Computed values

CsAgI2 [#140] by derived from r2SCAN and from the RPA on the volume (on r2SCAN's orbitals) => RPA-induced shrinkage 4.6 %
AgAlI4 [#82] by derived from r2SCAN and from the RPA on the volume (on r2SCAN's orbitals) => RPA-induced shrinkage 6.9 %